First-principles data

## rhombohedral HfAlS2 (hafnium aluminum sulfide) [R-3m], in the HfInS2 lattice
r²SCAN results
nearest-neighbor distance averaged over all atoms: 2.653 angstrom
⟨d⟩ from the Al site to its 2 NNs: 2.973 angstrom

## rhombohedral HNiOF [R3m], tetrahedral magnetic structure
GGA-PBEsol results
nearest-neighbor distance averaged over all atoms: 1.392 angstrom